First-principles data

crystal; symmetry; case; theory; remark; surface energy γ [J/m2]
BaAg2SiS4; I222; (011) surface; r2SCAN; -; 0.48
Nb5Ga3; I4/mcm; (321) surface; PBEsol; -; 2.43
ZrTaO4; P2_1/c; (10-1)-oriented surface; r²SCAN+rVV10; -; 1.25
Sm2PbTe; I4_1/amd; (100)-oriented surface; r²SCAN+rVV10; -; 0.73
KAuO2; Pmmm; (001) surface; r²SCAN+rVV10; -; 0.67
Th5Rh2; C2/c; (40-1)-oriented surface; r2SCAN; -; 1.31
antiperovskite Sr3BiN; -; (100)-oriented surface; r²SCAN+rVV10; may be polar; 0.92
V5C2; C2/m; (11-1)-oriented surface; r2SCAN; -; 3.01
InSiS3; P-31m; (0001)-oriented surface; r²SCAN+rVV10; -; 0.13
Mg14CdZnO16; P4/mmm; (001)-oriented surface; r2SCAN; -; 0.97
KNa2GaO3; Pnma; (110) surface; r2SCAN; -; 0.68
LiMgVO4; Cmcm; (011)-oriented surface; LDA; -; 0.92